Task: estimate the PET-MAD-S 1.6 (machine-learned potential) result for lanthanum zirconium nitride (LaZrN<sub>2</sub>) (R-3m).
Answer: G<sub>H</sub> 110.3 GPa, polycrystalline Young's modulus (Hill) 270.5 GPa, C11 292.1 GPa, C12 68.61 GPa, C13 112.8 GPa and C33 321.1 GPa

Task: estimate the r2SCAN result for rhombohedral DyFO.
Answer: DOS near E<sub>F</sub> (about ±0.2 eV) 1.803 states/eV per atom, spin polarisation in the vicinity of the Fermi level -100 % and highest spin magnetic moment among all atomic sites 4.910 Bohr magnetons

Q: What does HSE06 give for vanadium molybdenum boride (VMoB<sub>3</sub>) (Amm2) (Amm2 order with 39% unlike pairs) (remark: doubtful: it includes the strain energy of another functional's geometry)?
A: The enthalpy of formation is -0.6 eV per atom.

Q: What does HSE06 give for Fe<sub>3</sub>SiTe<sub>2</sub> (P6<sub>3</sub>/mmc)?
A: The computed bandgap is 0.0 eV.